Crystal  System  Functional  Remark  Breaking C–C bond length in the transition state [angstrom]  ν‡ (magnitude of the imaginary frequency, fixed slab) [cm⁻¹]  Q_ads^TS (Bader, net) [e]  ΔE_ZPE‡ for the forward reaction [eV]
reaction cyclo[CCHCHCHCHCHCHCH]* → CHCHCHCHCHCCHCH* on Al/Cu-terminated η2-CuAl(001) (axes b < c < a)  -  rev-vdW-DF2  -  2.17  328  -2.09  -0.08
the reaction acac* → CH3C(CH)O* + CH3CO* on Co/Si-terminated CoSi2(110)  acac: acetylacetonate  rev-vdW-DF2  -  2.16  145  -1.97  -0.06
C₆H₆* → CHCHCHCHCHCH* on the (100) facet of Ir  -  rev-vdW-DF2  -  2.09  414  -0.30  -0.08
loss of a C atom from CCCHCHCHCC* to the Rh(100) surface, leaving CCHCHCHCC* + C*  -  rev-vdW-DF2  the barrier may be far too high, as the path may not begin at the reactant's lowest pose  1.91  339  -1.02  -0.05